Computed values

Compound; Symmetry; System; Functional; Result
Nb31VGe15B; Cm; -; DFT-r2SCAN; "modulus of elasticity in shear 102 GPa; elastic modulus (E) 259 GPa"
Sc4AlN2Cl; P63/mmc; face: (0 0 1); r²SCAN, with faces that a learned potential relaxed and DFT didn't; formation energy of a 5 nm nanoparticle from MLIP-relaxed slabs (no DFT relaxation) -1.415 eV/atom
Ba20O19(O2); I4/m; -; DFT-r2SCAN; enthalpy of formation -2.70 eV/atom
BaMn4FeGeP2; P4/mmm; -; DFT-r2SCAN; "γ (most stable face and termination) 0.69 J/m²; work function Φ for the most stable facet and termination 1.66 eV"
Mg11InSe8S4; P1; -; HSEsol; total magnetic moment per atom 0.00 μB per atom
Nb6Hg2Zn intermetallic; I4/mmm; -; r²SCAN+rVV10, for its lowest face; "surface energy γ 1.06 J/m²; Φ 4.53 eV"
titanium molybdenum carbide TiMoC2; P63/mmc; (10-13) facet; DFT-r2SCAN; specific surface energy 2.83 J/m²
iron aluminum silicide Fe3AlSi5; Cmm2; -; DFT-r2SCAN; total magnetic moment per atom 0.00 μB per atom